DFT results

## PdAl₄Ge (I4₁/amd)
r2SCAN results
remark: metallic, and in good metals electrons carry most of the heat
bulk over shear modulus: 2.27
longitudinal sound speed: 5.84 km/s
transverse sound speed: 3.07 km/s
mean sound speed: 3.44 km/s
Debye temperature: 392 K
minimum lattice thermal conductivity: 0.98 W/(m K)